Computed values

With rSCAN, we obtain for rock salt InN (space group Fm-3m) a νH of 0.255, an isotropic aggregate VP of 6.243 km s⁻¹, a vt (polycrystal) of 3.579 km s⁻¹ and an elastic-constant Debye temperature TD of 509.4 K. Experiment gives InN (P63mc) a Debye temperature of 660 K (298 K).